First-principles data

Crystal, Space group, Functional, Remark, Energy relative to the Pmma structure [meV/atom]
VPt, Pm-3m, DFT (LDA), doubtful: it includes the strain energy of another functional's geometry, 460.3